DFT results

Q: What does DFT-r2SCAN give for AgCs2F6 (I4/mmm)?
A: The mean Bader basin volume (Cs) is 34.8 Å³, the mean Bader basin volume (Ag) is 10.7 Å³ and the mean Bader basin volume (F) is 16.3 Å³.

Task: estimate the r²SCAN shifted to the HSE06 gap result for RbLi3Ta4O12 (Im-3).
Answer: onset of direct absorption at 10 per μm 4.64 eV, direct absorption at 589 nm 0.00 per μm and efficiency of an ideal solar cell 0.5 μm thick by direct absorption 0.0 %

Q: What does DFT-r2SCAN give for Zn2OF2 (Ibam)?
A: The mean electron mass is 0.36 m_e.

Q: What does r²SCAN+rVV10 give for K2C4O2S2·2H2O (P21/c)?
A: The volume is 14.0 Å³/atom.

Q: What does DFT-HSE06 give for Ta2Ac5O12 (C2/m)?
A: The sizes of the largest moments within atomic spheres (Ta) is 0.17 μB.

Task: estimate the DFT-r2SCAN result for Cu8Ge (I4/mmm).
Answer: interband ε2 (3 eV) 8.4 and interband ε2 (5 eV) 6.8

Task: estimate the DFT-r2SCAN result for Ag2LaCa4 (P21/m).
Answer: mean Bader basin volume (Ca) 21.4 Å³, mean Bader basin volume (La) 40.2 Å³ and mean Bader basin volume (Ag) 52.7 Å³

Task: estimate the DFT-r2SCAN result for Ag3SeS (C2/m).
Answer: mean Bader basin volume (Ag) 20.4 Å³, mean Bader basin volume (Se) 25.4 Å³ and mean Bader basin volume (S) 22.2 Å³

Q: What does DFT-r2SCAN give for Sn3CuCa2 (Pmm2)?
A: The mean Bader basin volume (Ca) is 16.0 Å³, the mean Bader basin volume (Cu) is 22.6 Å³ and the mean Bader basin volume (Sn) is 36.0 Å³.

Q: What does r²SCAN+rVV10 give for Ta4Cr2PdSe12 (C2/m)?
A: The nearest neighbours (Cr–Se) is 2.42 Å, the nearest neighbours (Pd–Se) is 2.44 Å and the nearest neighbours (Ta–Se) is 2.57 Å.

Task: estimate the r²SCAN+rVV10 result for InBrF2 (C2/m).
Answer: mean electron mass 0.45 m_e

Task: estimate the r²SCAN+U result for Fe3B7O13F (R3c).
Answer: largest spin moment within a sphere 3.48 μB, mean spin splitting in the top 1 eV of filled states 0.007 eV, mean spin splitting in the bottom 1 eV of empty states 0.004 eV and best other order less best altermagnet 0.2 meV per magnetic atom

Task: estimate the DFT-r2SCAN result for Al4SrBa (Imm2).
Answer: states at the Fermi level 0.13 per eV per atom

Task: estimate the DFT-r2SCAN result for Sc2Ba3O5Te (P4/mmm).
Answer: mean electron mass 0.61 m_e

Q: What does r²SCAN+U+rVV10 give for Mg3MnBr8 (R-3m)?
A: The gap slope with pressure is -78.3 meV/GPa, the calculated gap slope with log volume is 1.49 eV, the calculated least direct gap slope with log volume is 1.50 eV, the log moment slope with log volume is 0.01 and the hydrostatic bulk modulus is 19.0 GPa.

Q: What does DFT-r2SCAN give for SnRuNbLi (F-43m)?
A: The electron density of states mass is 0.85 m_e, the effective density of conduction states at 300 K is 2e+19 per cm³, the distance to the next conduction band is 0.94 eV, the hole mass is 0.64 m_e, the hole density of states mass is 2.6 m_e and the effective density of valence states at 300 K is 1.1e+20 per cm³.

Q: What does r²SCAN+rVV10 give for C5H8Cu2N4 (Pna21)?
A: The mean Bader charge (Cu) is 0.74 e, the mean Bader charge (C) is 0.53 e, the mean Bader charge (N) is -1.39 e and the mean Bader charge (H) is 0.18 e.

Q: What does DFT-r2SCAN give for Ir2Mo (Pnma)?
A: The permittivity at 633 nm (ε1) is 12 and the permittivity at 633 nm (ε2) is 42.

Q: What does r²SCAN+rVV10 give for SnHf4Te5 (C2/m)?
A: The plasma frequency is 3.17 eV, the rms Fermi velocity is 5.27 ×10⁵ m/s, the resistivity times mean free path is 27.4 ×10⁻¹⁶ Ω m², the lowest plasma frequency is 1.95 eV, the highest plasma frequency is 3.84 eV and the resistivity times mean free path along best axis is 20.4 ×10⁻¹⁶ Ω m².

Task: estimate the r²SCAN+rVV10 result for Au2Sb3Xe2F19 (P-1).
Answer: mean Bader charge (Au) 1.07 e, mean Bader charge (Sb) 3.39 e, mean Bader charge (Xe) 0.41 e and mean Bader charge (F) -0.69 e

Task: estimate the r²SCAN+U result for K2MnF6 (Fm-3m).
Answer: volume 14.9 Å³/atom

Q: What does r²SCAN+rVV10 give for C10H20CdN10O10 (P-1)?
A: The nearest neighbours (Cd–O) is 2.24 Å.

Q: What does DFT-r2SCAN give for Zn2PdZr (Pmmn)?
A: The reflectance (450 nm) is 49 %, the reflectance (550 nm) is 51 %, the reflectance (633 nm) is 53 % and the reflectance (650 nm) is 52 %.

Task: estimate the DFT-r2SCAN result for PtHfGe (Pnma).
Answer: permittivity at 633 nm (ε1) 9.8 and permittivity at 633 nm (ε2) 23

Q: What does r²SCAN shifted to the HSE06 gap give for Al3GaO6 (P-1)?
A: The onset of direct absorption at 1 per μm is 5.99 eV, the calculated onset above band gap is 0.23 eV, the onset of direct absorption at 10 per μm is 6.88 eV, the direct absorption at 589 nm is 0.00 per μm and the efficiency of an ideal solar cell 0.5 μm thick by direct absorption is 0.0 %.

Q: What does DFT-r2SCAN give for Ga6Cr4Se15 (Cm)?
A: The other spins edge below the valence band top is 0.27 eV and the other spins edge above the conduction band bottom is 0.90 eV.

Task: estimate the r²SCAN+rVV10 result for VAgLi2S4 (P-42m).
Answer: electron mass (in the ab plane) 2.9 m_e and electron mass (along c) 5.9 m_e

Task: estimate the DFT-r2SCAN result for AuCu3Ca4 (Pmm2).
Answer: bulk modulus 43 GPa

Q: What does r²SCAN+U give for MnAgLi2Cl6 (P1)?
A: The mean Bader charge (Li) is 0.92 e, the mean Bader charge (Ag) is 0.80 e, the mean Bader charge (Mn) is 1.52 e and the mean Bader charge (Cl) is -0.69 e.

Task: estimate the DFT-r2SCAN result for TiV5Ga2 (P-4m2).
Answer: interband ε2 (3 eV) 18 and interband ε2 (5 eV) 10

Q: What does r²SCAN+rVV10 give for Ga2Te3 (P21/c)?
A: The gap slope with pressure is -136 meV/GPa, the calculated gap slope with log volume is 2.44 eV, the calculated least direct gap slope with log volume is 2.02 eV and the hydrostatic bulk modulus is 18.0 GPa.

Q: What does DFT-r2SCAN give for AlGa6Ag3 (P-3m1)?
A: The field gradient Vzz (Al) is -1.05 ×10²¹ V/m², the field gradient's asymmetry (Al) is 0.00, the quadrupole coupling size (Al) is 3.71 MHz and the highest NQR line (Al) is 1.11 MHz.